Computed values

TASK on r²SCAN geometries predicts that R3m InGaZnO4 with Lu substituted for 6.25% of the Zn atoms (7.7×10²⁰ cm⁻³) (periodically doped crystal, Ga and Zn segregated by layer, neutral dopants, cell held at the pristine r2SCAN size and shape, no spin-orbit interaction) (remark: not checked against measurements) has a number of free electrons per dopant atom of 1. DFT (r2SCAN) gives ZnO (space group P63mc) doped with 2.6×10²¹ cm⁻³ Y (6.25% of the Zn sublattice) (neutral dopants on a regular lattice, r2SCAN cell of the dopant-free crystal, SOC off) (remark: not checked against measurements) a number of free electrons per dopant atom of 1. HSE06 on r²SCAN geometries gives GaAs:Te (F-43m, N_Te = 8.1×10²⁰ cm⁻³, 3.7% of As sites) (neutral dopants on a regular lattice, r2SCAN cell of the dopant-free crystal, SOC off) (remark: not checked against measurements) a number of free electrons per dopant atom of 1 and a theoretical host E_g without dopants of 1.318 eV. TASK on r²SCAN geometries gives P63mc 4H-SiC with 1.56% substitution of Si by As (7.6×10²⁰ cm⁻³) (neutral impurity under periodic boundary conditions, cubic-like (k) site surrounded by 4 C, site-symmetry group 3m, cell held at the undoped r2SCAN lattice, without spin-orbit coupling) (remark: not checked against measurements; another form is close in energy, and other methods may prefer it) a number of free electrons per dopant atom of 1. TASK on r²SCAN geometries gives ZnO (space group P63mc) doped with 1.2×10²¹ cm⁻³ Nb (2.78% of the Zn sublattice) (periodic array of neutral dopants, at the undoped r2SCAN lattice, site symmetry m, no spin-orbit coupling) (remark: not checked against measurements; another form is close in energy, and other methods may prefer it; one dopant per cell can't show mixed charge states) a number of free electrons per dopant atom of 1. HSE06 on r²SCAN geometries gives R3m InGaZnO4 with 11.1% of the Zn atoms replaced by Ge (1.4×10²¹ cm⁻³) (periodically doped crystal, Ga and Zn segregated by layer, neutral dopants, cell held at the pristine r2SCAN size and shape, no spin-orbit interaction) (remark: not checked against measurements) a number of free electrons per dopant atom of 2 and a theoretical host E_g without dopants of 2.995 eV. TASK on r²SCAN geometries gives ZnO (space group P63mc) doped with 1.2×10²¹ cm⁻³ Sc (2.78% of the Zn sublattice) (neutral dopants on a regular lattice, r2SCAN cell of the dopant-free crystal, SOC off) (remark: not checked against measurements) a number of free electrons per dopant atom of 1. TASK on r²SCAN geometries predicts that cubic In2O3 (space group Ia-3) in which Ti replaces 3.12% of the In atoms (9.5×10²⁰ cm⁻³) (r2SCAN cell dimensions of the dopant-free crystal, periodic neutral dopants on 6-coordinate sites with O ligands, local point group 2, spin-orbit effects excluded) (remark: not checked against measurements; another form is close in energy, and other methods may prefer it) has a number of free electrons per dopant atom of 1. DFT (r2SCAN) predicts that Si3Ge (P-4m2) with a substitutional Bi concentration of 7.5×10²⁰/cm³ (6.25% of Ge lattice sites) (non-SOC calculation, ordered alloy host at its undoped r2SCAN lattice constants, periodic neutral impurity array) (remark: not checked against measurements) has a number of free electrons per dopant atom of 1. TASK on r²SCAN geometries gives 3C-SiC (F-43m) with Bi on 0.926% of the Si sites (4.5×10²⁰ cm⁻³) (periodic array of neutral dopants, at the undoped r2SCAN lattice, no spin-orbit coupling) (remark: not checked against measurements) a number of free electrons per dopant atom of 1. HSE06 on r²SCAN geometries predicts that R3m InGaZnO4 with 25% of the Zn atoms replaced by Lu (3.1×10²¹ cm⁻³) (periodically doped crystal, Ga and Zn segregated by layer, neutral dopants, cell held at the pristine r2SCAN size and shape, no spin-orbit interaction) (remark: not checked against measurements) has a number of free electrons per dopant atom of 1 and a theoretical host E_g without dopants of 2.996 eV. TASK on r²SCAN geometries predicts that titanium-doped In2O3 (Ia-3) with [Ti_In] = 1.9×10²¹ cm⁻³ (6.25% of that sublattice) (r2SCAN cell dimensions of the dopant-free crystal, periodic neutral dopants on 6-coordinate sites with O ligands, local point group 2, spin-orbit effects excluded) (remark: not checked against measurements; another form is close in energy, and other methods may prefer it; one dopant per cell can't show mixed charge states; dopant states pin the Fermi level, so the carrier count is an estimate) has a number of free electrons per dopant atom of 0.80. LAK on r²SCAN geometries predicts that heavily hafnium-doped β-Ga2O3 (C2/m) with dopants occupying 4.17% of the gallium sites (1.6×10²¹ atoms/cm³) (r2SCAN cell dimensions of the dopant-free crystal, periodic neutral dopants on 6-coordinate sites with O ligands, local point group m, spin-orbit effects excluded) (remark: not checked against measurements) has a number of free electrons per dopant atom of 1. TASK on r²SCAN geometries gives cubic SiC (3C, F-43m) doped with 4.5×10²⁰ cm⁻³ Bi (0.926% of the C sites) (neutral dopants on a regular lattice, r2SCAN cell of the dopant-free crystal, SOC off) (remark: not checked against measurements) a number of free electrons per dopant atom of 1. LAK on r²SCAN geometries predicts that R3m InGaZnO4 with Si substituted for 6.25% of the Zn atoms (7.7×10²⁰ cm⁻³) (gallium and zinc occupying different crystal layers, neutral dopant superlattice, r2SCAN cell parameters of the undoped host, site symmetry m (C_s), SOC excluded) (remark: not checked against measurements) has a number of free electrons per dopant atom of 2. HSE06 on r²SCAN geometries gives R3m InGaZnO4 with 25% of the Zn atoms replaced by Ta (3.1×10²¹ cm⁻³) (gallium and zinc occupying different crystal layers, neutral dopant superlattice, r2SCAN cell parameters of the undoped host, site symmetry m (C_s), SOC excluded) (remark: not checked against measurements; another form is close in energy, and other methods may prefer it; one dopant per cell can't show mixed charge states) a number of free electrons per dopant atom of 2. LAK on r²SCAN geometries predicts that heavily Sb-doped 4H-SiC (P6_3mc) with 2.78% substitution on the Si sublattice (1.3×10²¹ cm⁻³) (neutral impurity under periodic boundary conditions, cubic-like (k) site surrounded by 4 C, site-symmetry group 3m, cell held at the undoped r2SCAN lattice, without spin-orbit coupling) (remark: not checked against measurements; another form is close in energy, and other methods may prefer it) has a number of free electrons per dopant atom of 1. TASK on r²SCAN geometries predicts that SiGe (F-43m) with P on 1.56% of the Si sites (3.7×10²⁰ cm⁻³) (ordered alloy, periodic array of neutral dopants, at the undoped r2SCAN lattice, no spin-orbit coupling) (remark: not checked against measurements) has a number of free electrons per dopant atom of 1. DFT (r2SCAN) gives P-4m2 Si3Ge doped with 1.5×10²¹ cm⁻³ Bi (12.5% of the Ge sites) (non-SOC calculation, ordered alloy host at its undoped r2SCAN lattice constants, periodic neutral impurity array) (remark: not checked against measurements) a number of free electrons per dopant atom of 1. r²SCAN on r²SCAN+rVV10 geometries predicts that 2H-phase MoSe2 (P63/mmc) with 12.5% substitution of Re for Mo (dopant density 2.0×10²¹ cm⁻³) (layered bulk, neutral dopants in a periodic supercell, undoped r2SCAN+rVV10 lattice parameters, without SOC) (remark: not checked against measurements) has a number of free electrons per dopant atom of 1. LAK on r²SCAN geometries gives ZnO (space group P63mc) doped with 2.6×10²¹ cm⁻³ Sb (6.25% of the Zn sublattice) (periodic array of neutral dopants, at the undoped r2SCAN lattice, site symmetry 1, no spin-orbit coupling) (remark: not checked against measurements; another form is close in energy, and other methods may prefer it; one dopant per cell can't show mixed charge states) a number of free electrons per dopant atom of 1. HSE06 on r²SCAN geometries gives InAs:Ge (F-43m, N_Ge = 5.6×10²⁰ cm⁻³, 3.12% of In sites) (periodically arranged neutral impurities, cell dimensions from r2SCAN+rVV10 for the undoped crystal, no spin-orbit interaction) (remark: not checked against measurements) a number of free electrons per dopant atom of 1 and a theoretical host E_g without dopants of 0.385 eV. LAK on r²SCAN geometries gives ZnO (P63mc) with I on 2.78% of the O sites (1.2×10²¹ cm⁻³) (periodic array of neutral dopants, at the undoped r2SCAN lattice, no spin-orbit coupling) (remark: not checked against measurements) a number of free electrons per dopant atom of 1. DFT (r2SCAN) gives β-Ga2O3 (C2/m) with H on 1.11% of the O sites (6.3×10²⁰ cm⁻³) (periodic array of neutral dopants, site beside 3 Ga (1 of them tetrahedral), at the undoped r2SCAN lattice, site symmetry m, no spin-orbit coupling) (remark: not checked against measurements; another form is close in energy, and other methods may prefer it) a number of free electrons per dopant atom of 1. LAK on r²SCAN geometries gives InAs:Si (F-43m, N_Si = 5.6×10²⁰ cm⁻³, 3.12% of In sites) (periodically arranged neutral impurities, cell dimensions from r2SCAN+rVV10 for the undoped crystal, no spin-orbit interaction) (remark: not checked against measurements) a number of free electrons per dopant atom of 1. LAK on r²SCAN geometries gives R3m InGaZnO4 with 25% of the Zn atoms replaced by La (3.1×10²¹ cm⁻³) (periodically doped crystal, Ga and Zn segregated by layer, neutral dopants, cell held at the pristine r2SCAN size and shape, no spin-orbit interaction) (remark: not checked against measurements) a number of free electrons per dopant atom of 1. TASK on r²SCAN geometries gives hafnium-doped In2O3 (Ia-3) with [Hf_In] = 1.9×10²¹ cm⁻³ (6.25% of that sublattice) (r2SCAN cell dimensions of the dopant-free crystal, periodic neutral dopants on 6-coordinate sites with O ligands, local point group 2, spin-orbit effects excluded) (remark: not checked against measurements; another form is close in energy, and other methods may prefer it) a number of free electrons per dopant atom of 1. DFT (r2SCAN) gives R3m InGaZnO4 with Hf substituted for 6.25% of the In atoms (7.7×10²⁰ cm⁻³) (crystal with Ga and Zn in separate layers, periodic array of neutral dopants, at the undoped r2SCAN lattice, site symmetry 3m, no spin-orbit coupling) (remark: not checked against measurements; another form is close in energy, and other methods may prefer it) a number of free electrons per dopant atom of 1. DFT (r2SCAN) predicts that Si3Ge (P-4m2) with a substitutional Sb concentration of 7.5×10²⁰/cm³ (2.08% of Si lattice sites) (ordered alloy, periodic array of neutral dopants, site beside 2 Si and 2 Ge, at the undoped r2SCAN lattice, site symmetry mm2, no spin-orbit coupling) (remark: not checked against measurements; another form is close in energy, and other methods may prefer it) has a number of free electrons per dopant atom of 1. HSE06 on r²SCAN geometries gives Ge:P (Fd-3m, 3.12 at.% substitutional, N_P = 1.4×10²¹ cm⁻³) (periodic dopants in charge state q = 0, undoped lattice parameters from r2SCAN, w/o SOC, CB edge taken as E_c(L)) (remark: not checked against measurements) a number of free electrons per dopant atom of 1. DFT (r2SCAN) gives Mo-doped SnO2 (P42/mnm, 3.12% of Sn sites substituted, 8.6×10²⁰ cm⁻³) (neutral dopants on a regular lattice, r2SCAN cell of the dopant-free crystal, SOC off) (remark: not checked against measurements; one dopant per cell can't show mixed charge states; dopant states pin the Fermi level, so the carrier count is an estimate) a number of free electrons per dopant atom of 0.10. DFT (r2SCAN) predicts that Mo-doped SnO2 (P42/mnm, 2.08% of Sn sites substituted, 5.7×10²⁰ cm⁻³) (neutral dopants on a regular lattice, r2SCAN cell of the dopant-free crystal, SOC off) (remark: not checked against measurements; one dopant per cell can't show mixed charge states; dopant states pin the Fermi level, so the carrier count is an estimate) has a number of free electrons per dopant atom of 0.18.